DFT results

Within DFT-r2SCAN, HfSc2As2Te (space group P6_3/mmc) is found to have a fraction of incident solar radiation absorbed by a flat surface of 53 %, a −Re(ε)/Im(ε) at a wavelength of 633 nm of 0.15, a reflectance at 633 nm of 38 % and a T_vis (10 nm film) of 55 %.

Sn3RhBa (space group I4mm) was studied in DFT-r2SCAN, where its fraction of incident solar radiation absorbed by a flat surface equals 41 %, its −Re(ε)/Im(ε) at a wavelength of 633 nm equals 0.00, its reflectance at 633 nm equals 48 %, its light transmittance τv of a layer of thickness 10 nm under daylight illumination equals 29 %, its difference in reflectivity between polarization directions at a wavelength of 633 nm equals 3 points and its avg. imaginary dielectric constant from band-to-band transitions (800–2500 nm) equals 40.0.

YTe5 (space group P4/nmm) was studied in r2SCAN+rVV10, where its fraction of incident solar radiation absorbed by a flat surface equals 32 %, its −Re(ε)/Im(ε) at a wavelength of 633 nm equals 2.23 and its reflectance at 633 nm equals 71 %.

Within DFT-r2SCAN, Y2MgRu2 (space group Immm) is found to have a fraction of incident solar radiation absorbed by a flat surface of 42 %, a −Re(ε)/Im(ε) at a wavelength of 633 nm of 0.10, a reflectance at 633 nm of 55 %, a light transmittance τv of a layer of thickness 10 nm under daylight illumination of 27 %, a difference in reflectivity between polarization directions at a wavelength of 633 nm of 12 points and a second-highest principal plasma energy divided by the highest of 0.68.

SrMg7P (space group I4mm) was studied in DFT-r2SCAN, where its fraction of incident solar radiation absorbed by a flat surface equals 28 %, its −Re(ε)/Im(ε) at a wavelength of 532 nm equals 1.10, its reflectance at 532 nm equals 74 %, its light transmittance τv of a layer of thickness 10 nm under daylight illumination equals 22 % and its difference in reflectivity between polarization directions at a wavelength of 532 nm equals 3 points.

Pd2SrSi2 (space group I4/mmm) was studied in DFT-r2SCAN, where its fraction of incident solar radiation absorbed by a flat surface equals 36 %, its −Re(ε)/Im(ε) at a wavelength of 633 nm equals 1.00, its reflectance at 633 nm equals 67 % and its light transmittance τv of a layer of thickness 10 nm under daylight illumination equals 51 %.

Zn5Li4Si3 (space group P3m1) was studied in r2SCAN+rVV10, where its fraction of incident solar radiation absorbed by a flat surface equals 44 %, its −Re(ε)/Im(ε) at a wavelength of 633 nm equals 0.00, its reflectance at 633 nm equals 53 %, its light transmittance τv of a layer of thickness 10 nm under daylight illumination equals 16 % and its difference in reflectivity between polarization directions at a wavelength of 633 nm equals 26 points.

Within DFT-r2SCAN, Bi3Sr (space group Pm-3m) is found to have a fraction of incident solar radiation absorbed by a flat surface of 23 %, a −Re(ε)/Im(ε) at a wavelength of 633 nm of 1.30, a reflectance at 633 nm of 78 % and a light transmittance τv of a layer of thickness 10 nm under daylight illumination of 24 %.